Computed values

[rev-vdW-DF2] amorphous SiO2 with 4.1 OH per nm², band of the bend of CH bonded to two C and Ru (the 3rd highest in wavenumber of 3 such; 5 modes per cell) at the reacting site before the step O-H* + O-Ru(EtCp)* → (O)2Ru* + EtCpH (earlier: Ru(EtCp)(dmpd) binds at O-H and loses dmpd as Hdmpd; dmpd = 2,4-dimethylpentadienyl), 1.5 nm² cell (remark: such values missed their lab check in r2SCAN+rVV10; one small patch, and a learned potential made the glass): intensity-weighted average harmonic wavenumber = 837 cm⁻¹